{"compound": "Mo7Se8", "space_group": "P-1", "method": "r2SCAN", "shear modulus [GPa]": 35, "Young's modulus [GPa]": 86}
{"compound": "NaCr4Ru(CO)20(C2HNF2)3(CN)F2", "space_group": "P1", "method": "r²SCAN+rVV10", "shear modulus [GPa]": 5, "Young's modulus [GPa]": 14}
{"compound": "CuBa2S3", "space_group": "Immm", "method": "r²SCAN+rVV10", "shear modulus [GPa]": 28, "Young's modulus [GPa]": 71}
{"compound": "Ga2LiSbSe2", "space_group": "P6_3mc", "method": "r²SCAN+rVV10", "shear modulus [GPa]": 25, "Young's modulus [GPa]": 63}